Computed values

Formula, Space group, Theory, Result
Ac3TaO7 (actinium tantalum oxide), "Cmcm, #63", HSE, calculated band gap Eg 5.04 eV
Pb3Sb8S15, "C2/c, #15", r2SCAN+rVV10, "b-axis hole effective mass 0.98 m_0; m*h,a 1.1 m_0; hole effective mass perpendicular to the ab plane 7.4 m_0"